Calculations on CrTa3(PO4)6 (R3) with r²SCAN+U yield a depth of the opposite-spin VBM below the overall VBM of 0.83 eV and an energy of the other spin channel's band edge above the conduction band minimum of 0.03 eV.
With r²SCAN, we obtain for sodium beryllium titanium sulfide (Na2BeTiS4) (No. 82) a splitting of the top two valence bands of 0.02 eV.
Calculations on the Ca-Mg-Zn compound Ca4MgZn5 (No. 123) with r²SCAN yield an absorption cross section per particle volume (C_abs/V) for a small sphere immersed in water, 400 to 700 nm of 27 μm²/μm³ and an absorption cross section per particle volume (C_abs/V) for a small sphere immersed in water, 700 to 1350 nm of 4.3 μm²/μm³.
Calculations on the Co-Al compound Co2Al3 (No. 139) with r²SCAN yield an average interband dielectric loss factor ε″ over the 800–2500 nm band of 16.
With r²SCAN, we obtain for the Ta-V-Mo compound TaV5Mo2 (No. 139) a reflectance at a wavelength of 450 nm of 53 %, a reflectance at a wavelength of 550 nm of 58 %, a reflectance at a wavelength of 633 nm of 58 % and a reflectance at a wavelength of 650 nm of 58 %.
With r²SCAN, we obtain for Rb2B4O7 (No. 2) a 4p orbital population per Rb atom (occupied states) of 6.0, a centre of gravity of the occupied Rb 4p states with respect to the top of the valence band of -8.87 eV, a 2p orbital population per B atom (occupied states) of 1.1, a centre of gravity of the occupied B 2p states with respect to the top of the valence band of -5.12 eV, a 2p orbital population per O atom (occupied states) of 5.0 and a centre of gravity of the occupied O 2p states with respect to the top of the valence band of -2.94 eV.
Calculations on barium calcium fluoride (BaCa2F7) (No. 12) with r²SCAN yield an average electron effective mass of 17.00 m0.
Calculations on the Y-Ir-Bi compound Y7Ir2Bi2 (No. 44) with r²SCAN yield a ħω_p of 1.47 eV, a √⟨v_F²⟩ of 2.22 ×10⁵ m/s, a ρλ of 54.9 ×10⁻¹⁶ Ω m², a smallest intraband plasma frequency of 1.08 eV, a max. plasma freq. of 1.72 eV and a resistivity × MFP along the best axis of 43.1 ×10⁻¹⁶ Ω m².
Calculations on zirconium cobalt rhodium silicide (ZrCoRhSi2) (No. 119) with r²SCAN yield a C11 of 292 GPa, a C12 of 114 GPa, a C13 of 116 GPa, a C33 of 341 GPa, a C44 of 106 GPa and a C66 of 135 GPa.
With r²SCAN, we obtain for Ca3InSn3 (C2/m) (remark: elastically unstable) a C11 of 69.8 GPa, a C12 of 31.4 GPa, a C13 of 20.0 GPa, a C22 of 67.7 GPa, a C23 of 28.2 GPa and a C33 of 80.8 GPa.
With r²SCAN+U+rVV10, we obtain for CsPbCoCl5 (C2/c) a centre of gravity of the occupied Co 3d states with respect to the top of the valence band of -3.22 eV, a 3p orbital population per Cl atom (occupied states) of 5.6 and a centre of gravity of the occupied Cl 3p states with respect to the top of the valence band of -1.97 eV.
With r²SCAN+rVV10 shifted to the HSE06 gap, we obtain for actinium gallium sulfide (AcGaS3) (No. 12) a photon energy hν at the 1 per micron onset of direct absorption of 3.58 eV, a theoretical offset of the absorption onset above the band gap of 0.82 eV, a photon energy hν at the 10 per micron onset of direct absorption of 4.18 eV, a direct absorption coefficient at 589 nm of 0.00 per μm and a limiting efficiency of a 0.5-micrometre-thick solar cell based on the direct absorption spectrum of 1.3 %.
Calculations on nickel gallium rhodium oxide (NiGaRhO4) (No. 91) with HSE06 yield a theoretical direct band gap of 3.04 eV.
With r²SCAN+U, we obtain for Ca3Mo2Si4O14 (C2/c) a minimum Si–O interatomic distance of 1.59 Å, a minimum Mo–O interatomic distance of 2.04 Å and a minimum Ca–O interatomic distance of 2.18 Å.
Calculations on the Cr-Rh-Zn compound CrRh12Zn3 (No. 123) with r²SCAN yield a theoretical electronic band gap of 0.00 eV.
With r²SCAN, we obtain for cesium uranium molybdenum oxide (Cs4U3Mo3O20) (No. 1) a shear modulus G of 15.0 GPa, a Young's modulus (Y) of 38.5 GPa, a ν of 0.29, a calculated density of 5.34 g cm⁻³, a hydrostatic bulk modulus of 26.4 GPa and a universal elastic anisotropy index of 1.7.
With r²SCAN+rVV10, we obtain for thallium scandium hafnium telluride (Tl2Sc2HfTe6) (No. 12) a 5s orbital population per Te atom (occupied states) of 1.7, a centre of gravity of the occupied Te 5s states with respect to the top of the valence band of -11.12 eV, a 5p orbital population per Te atom (occupied states) of 4.5 and a centre of gravity of the occupied Te 5p states with respect to the top of the valence band of -2.62 eV.
Calculations on Rb2Hg2PdI4 (I4/mmm) with HSE06 yield a theoretical electronic band gap of 0.35 eV.
With r²SCAN+rVV10, we obtain for Cu2Mo(NH3)4(CN)8 (No. 43) a magnetic moment of 0.06 Bohr magnetons per atom.
With r²SCAN shifted to the HSE06 gap, we obtain for Cu2HfS3 (C2/m) a theoretical offset of the absorption onset above the band gap of 0.44 eV, a photon energy hν at the 10 per micron onset of direct absorption of 2.63 eV, a direct absorption coefficient at 589 nm of 2.7 per μm and a limiting efficiency of a 0.5-micrometre-thick solar cell based on the direct absorption spectrum of 18.5 %.
Calculations on Ca2Cu4ZnSi3 (P-4m2) with r²SCAN yield an atomic volume of 16.2 A^3/atom.
Calculations on the Au-In-Sn compound Au3In2Sn2 (No. 12) with r²SCAN yield an atomic volume of 23.7 A^3/atom.
Calculations on cesium molybdenum fluoride (Cs3MoF6) (No. 225) with r²SCAN+U shifted to the HSE06 gap yield a photon energy hν at the 10 per micron onset of direct absorption of 8.25 eV, a direct absorption coefficient at 589 nm of 0.00 per μm and a limiting efficiency of a 0.5-micrometre-thick solar cell based on the direct absorption spectrum of 0.0 %.
With r²SCAN, we obtain for the W-Cr compound W3Cr4 (No. 139) an atomic volume of 13.9 A^3/atom.